First-principles data

[HISS+SOC] Ag4LiI5 (space group R-3m), on the lattice of Na4LiI5: theoretical bandgap energy = 2.6 eV